DFT results

We ran DFT (LDA) on the (101) CsMn₂P₂ surface (No. 139) (3.6 Å thick layer) and found that its calculated energy gap is 0.00 eV.
We ran DFT-HSE06 on a substitutional Sn impurity at the Bi site (Sn_Bi) (site 2 of 3) in a sheet of Bi₃SbTe₆ (1 in every 6 substituted) and found that its calculated largest gap near EF is 0.626 eV and its calculated electronic gap between occupied and empty levels is 0.000 eV.
We ran AM05 on the (101) surface of Zr2Si (I4/mcm) (4.1 Å film) and found that its density of electronic states g(E) within roughly 0.2 eV on either side of the Fermi level is 1.044 states/eV per atom.
We ran HSE06@PBE on BaTaSbO₆ (No. 149) and found that its calculated direct band gap is 4.516 eV.
We ran DFT (LDA) on a substitutional Bi impurity at the Nb site (Bi_Nb) in Nb₂CN (No. 166) (1 in every 14 substituted) and found that its ΔE_sub is 6.81 eV.
We ran PBE+D3(BJ) on a sheet of Mo₃Se₄ (No. 166) (1-layer slab) and found that its cleavage energy is 0.59 J/m².
We ran DFT (LDA) on the (101̄0) Ti₂NbN₃ surface (No. 164) (5.2 Å thick layer) and found that its density of electronic states g(E) within roughly 0.2 eV on either side of the Fermi level is 0.630 states/eV per atom.
We ran optB86b-vdW on a sheet of GeSb2Se2Te2 (R3m) (1 layer) (remark: doubtful) and found that its IP is 5.23 eV.
We ran DFT-PBEsol on Hf₄Nb₂CN₅ (No. 156) and found that its density of electronic states g(E) within roughly 0.4 eV on either side of the Fermi level is 0.299 states/eV per atom.
We ran PBE+D3(BJ) on a sheet of beta-InSe (P63/mmc) (1 layer) and found that its average nearest-neighbour interatomic distance is 2.656 angstrom, its z_max − z_min of the atomic positions is 5.384 angstrom and its cell parameter a is 4.013 angstrom.
We ran DFT-HSE06 on the (001) ST12 germanium surface (H-terminated 7.2 Å slab) and found that its calculated energy gap is 2.11 eV.
We ran DFT-PBEsol on the (112̄0) CSi₃ surface (No. 156) (6.8 Å thick layer) and found that its electron affinity is 4.58 eV.